First-principles data

According to r2SCAN+D3(BJ), bismuth on the selenium site (site 3 of 6) in NbWMoSe$_6$ (Cm) (1 of 18 replaced) has an energy of substitution of 2.28 eV.

According to vdW-DF3-opt2, a freestanding sheet of Mo$_2$S$_3$Se (Pmc2$_1$) (4-layer stack) (remark: doubtful) has an ionisation energy of 5.98 eV.

According to DFT-PBEsol, B substituting for C in rock-salt ZrC (Fm-3m) (1 in 16) has an energy of substitution of 1.05 eV.

At the DFT-r2SCAN level, a (11$\bar{2}$0) slab of InGa$_3$N$_2$Sb$_2$ (R3m) (5.7 Å thick film) shows an electron affinity χ of 4.57 eV.